dititanium nitride (space group P42/mnm), hydrogen trapped by the nitrogen vacancy by r2SCAN (remark: not checked against measurements) => log10 of the vacancy concentration per host atom required to trap 50% of the H at 100 °C -5.7, log10 of the vacancy concentration per host atom required to trap 50% of the H at 400 °C -3.3, log10 of the vacancy concentration per host atom required to trap 50% of the H at 800 °C -2.2
zirconium monocarbide (space group Fm-3m), hydrogen trapped by the carbon vacancy by RPBE on rescaled r2SCAN geometries (remark: not checked against measurements) => log10 of the vacancy concentration per host atom required to trap 50% of the H at 100 °C -23.0, log10 of the vacancy concentration per host atom required to trap 50% of the H at 400 °C -12.7, log10 of the vacancy concentration per host atom required to trap 50% of the H at 800 °C -8.0
vanadium metal (space group Im-3m), vacancy-trapped hydrogen by PBEsol on rescaled r2SCAN geometries (remark: not checked against measurements; run without spin, though r2SCAN would give the crystal moments) => log10 of the vacancy concentration per host atom required to trap 50% of the H at 100 °C -6.1, log10 of the vacancy concentration per host atom required to trap 50% of the H at 400 °C -3.5, log10 of the vacancy concentration per host atom required to trap 50% of the H at 800 °C -2.3
hafnium metal (space group P63/mmc), vacancy-trapped hydrogen by PBEsol on rescaled r2SCAN geometries (remark: not checked against measurements) => log10 of the vacancy concentration per host atom required to trap 50% of the H at 100 °C -6.0, log10 of the vacancy concentration per host atom required to trap 50% of the H at 400 °C -3.4, log10 of the vacancy concentration per host atom required to trap 50% of the H at 800 °C -2.3
TiAlN2 (space group I41/amd), hydrogen trapped by the nitrogen vacancy by r2SCAN+rVV10 on rescaled r2SCAN geometries (remark: not checked against measurements) => log10 of the vacancy concentration per host atom required to trap 50% of the H at 100 °C -35.9, log10 of the vacancy concentration per host atom required to trap 50% of the H at 400 °C -20.0, log10 of the vacancy concentration per host atom required to trap 50% of the H at 800 °C -12.6
zirconium disilicide (space group Cmcm), hydrogen trapped by the silicon vacancy, most stable of the nonequivalent Si vacancy sites by PBEsol on rescaled r2SCAN geometries (remark: not checked against measurements) => log10 of the vacancy concentration per host atom required to trap 50% of the H at 100 °C -14.8, log10 of the vacancy concentration per host atom required to trap 50% of the H at 400 °C -8.4, log10 of the vacancy concentration per host atom required to trap 50% of the H at 800 °C -5.4
purple gold (space group Fm-3m), hydrogen trapped by the gold vacancy by r2SCAN (remark: not checked against measurements) => log10 of the vacancy concentration per host atom required to trap 50% of the H at 100 °C -13.3, log10 of the vacancy concentration per host atom required to trap 50% of the H at 400 °C -7.5, log10 of the vacancy concentration per host atom required to trap 50% of the H at 800 °C -4.8
Ti2AlN (space group P63/mmc), H trapped at a vacancy of Ti by r2SCAN+rVV10 on rescaled r2SCAN geometries (remark: not checked against measurements) => log10 of the vacancy concentration per host atom required to trap 50% of the H at 100 °C -5.5, log10 of the vacancy concentration per host atom required to trap 50% of the H at 400 °C -3.2, log10 of the vacancy concentration per host atom required to trap 50% of the H at 800 °C -2.1
Ti2AlC (space group P63/mmc), hydrogen trapped by the carbon vacancy by r2SCAN (remark: not checked against measurements) => log10 of the vacancy concentration per host atom required to trap 50% of the H at 100 °C -7.2, log10 of the vacancy concentration per host atom required to trap 50% of the H at 400 °C -4.2, log10 of the vacancy concentration per host atom required to trap 50% of the H at 800 °C -2.7
Ta2AlC (space group P63/mmc), hydrogen trapped by the aluminum vacancy by r2SCAN (remark: not checked against measurements) => log10 of the vacancy concentration per host atom required to trap 50% of the H at 100 °C -16.4, log10 of the vacancy concentration per host atom required to trap 50% of the H at 400 °C -9.2, log10 of the vacancy concentration per host atom required to trap 50% of the H at 800 °C -5.8
molybdenum hemicarbide (space group Pbcn), hydrogen trapped by the molybdenum vacancy by r2SCAN+rVV10 on rescaled r2SCAN geometries (remark: not checked against measurements) => log10 of the vacancy concentration per host atom required to trap 50% of the H at 100 °C -5.0, log10 of the vacancy concentration per host atom required to trap 50% of the H at 400 °C -2.9, log10 of the vacancy concentration per host atom required to trap 50% of the H at 800 °C -1.9
dipalladium silicide (space group P-62m), hydrogen trapped by the palladium vacancy, most stable of the nonequivalent Pd vacancy sites by r2SCAN+rVV10 on rescaled r2SCAN geometries (remark: not checked against measurements) => log10 of the vacancy concentration per host atom required to trap 50% of the H at 100 °C -4.9, log10 of the vacancy concentration per host atom required to trap 50% of the H at 400 °C -2.5, log10 of the vacancy concentration per host atom required to trap 50% of the H at 800 °C -1.4